DFT results

PBEsol on HSE06 geometries predicts that Zr on In's site next to a vacancy of In in bixbyite In2O3 (space group Ia-3) (charge -1, spin 1/2, on the In site with 6 O at a mean 2.18 Å and the In site with 6 O at a mean 2.19 Å, about C1 symmetry, nucleus: In with 6 O at 2.14 to 2.20 Å, 4.51 Å from the atom with the most spin) (remark: this charge is never the stable one) has an e²Qq/h of ¹¹⁵In of 143 MHz and a local spin population from Voronoi analysis of 0.001 electrons.